Compound; Space group; Theory; Result
CdScO(AsO4); C2/c; DFT (r2SCAN); "distance to the convex hull 28 meV per atom; E_coh 4.94 eV per atom; mass density 4.94 g/cm3"
Tl3Mn2VTe6; C2/m; hybrid DFT (HSE06); calculated band-gap energy 0.00 eV
BaCoS2; P2_1/m; DFT (r2SCAN); electron band mass 2.50 m₀
double perovskite NaLaMgWO6; C2/m; DFT (r2SCAN); "La 5d electron count per atom (filled states) 1.1; occupied La 5d band centre relative to the VBM -2.45 eV; La 4f electron count per atom (filled states) 0.2; occupied La 4f band centre relative to the VBM -1.41 eV; W 5d electron count per atom (filled states) 3.0; occupied W 5d band centre relative to the VBM -4.21 eV"
HgPaCl4; Imma; r2SCAN+rVV10; volume 33.7 Å^3/atom
Y7Ta3O18; P-1; DFT (r2SCAN); E_coh with spin-orbit coupling 7.30 eV per atom
FePt4; C2; DFT (r2SCAN); "magnetic polarization J 0.76 T; spin polarization of the density of states at the Fermi level -34 %"
Zr2Ti3Al; P-62c; DFT (r2SCAN); interband ε_2 averaged over 800–2500 nm 36